Simulation summary

FrCrSe2 (space group R-3m) | optB86b-vdW+U | net magnetic moment: 0.75 μB per atom
CuMoO4 (space group Cmcm) | HSE06 | net magnetic moment: 0.17 μB per atom
RhNiCu4 (space group P4/mmm), (110) surface, 3.6 Å slab | mBEEF | net magnetic moment: 0.32 μB per atom
AgCuF3 (space group Pnma), (100) surface, 5.5 Å slab | PBEsol (remark: doubtful) | net magnetic moment: 0.00 μB per atom
CoPt4 (space group I4/m), (110) surface, 4.3 Å slab | PBEsol+SOC | net magnetic moment: 0.58 μB per atom
MnRhP (space group Pnma), (010) surface, 7.2 Å slab | HSE06 (remark: doubtful: the result may owe much to the strain of another method's geometry) | net magnetic moment: 1.23 μB per atom
Ag2CrO2 (space group P-3m1), (10-10) surface, 10.1 Å slab | HSE06 | net magnetic moment: 0.57 μB per atom
CoPt2Ni (space group R-3m), (11-20) surface, 8.0 Å slab | vdW-DF-cx | net magnetic moment: 0.86 μB per atom
Pt2Ni (space group I4/mmm), (100) surface, 8.1 Å slab | PBEsol | net magnetic moment: 0.32 μB per atom
Ir4CoAl5 (space group P4/mmm), (110) surface, 6.3 Å slab | r²SCAN | net magnetic moment: 0.08 μB per atom
MnS2 (space group P-3m1), sheet, 2 layers | HSE06 | net magnetic moment: 1.00 μB per atom
Fe4Pt4Ni (space group I4/mmm), (100) surface, 8.1 Å slab | HSE06 (remark: doubtful: the run may have ended in a false, metastable or unconverged electronic or spin state) | net magnetic moment: 1.74 μB per atom
IrCo2Ni2Al5 (space group P4mm), (110) surface, 4.1 Å slab | r2SCAN+rVV10 | net magnetic moment: 0.33 μB per atom
CoNi3Mn4 (space group Im-3m) | revTPSS | net magnetic moment: 2.28 μB per atom
BaCoF6 (space group R-3m) | MS0 | net magnetic moment: 0.53 μB per atom
MnZnCr3AlSe8 (space group R3m) | r²SCAN | net magnetic moment: 1.00 μB per atom